Calculated properties

α-quartz SiO2 [P3221], C on Si's site next to F on O's site, net spin 1 μB at charge 0 and 0 μB at charge -1, in a metastable form at charge -1
functional: HSE06
remark: it has rearranged away from the named sites; such values missed their lab check
spectral width of the emission at T = 0 K (h⁺ capture, initial q = -1): 0.82 eV

polar orthorhombic (Pca21) Hf0.5Zr0.5O2 with Al on 6.25% of the cation sites and Ta on 6.25% of the cation sites, (001) film at -2% biaxial strain, one quasi-random Hf14Zr14Al2Ta2O64 cell, uniform polarization reversal through the tetragonal structure
functional: r2SCAN+rVV10
remark: the tetragonal structure is distorted
volume per cation site at the transition state: 32.23 Å3
theoretical VBM–CBM gap (at the transition state): 4.19 eV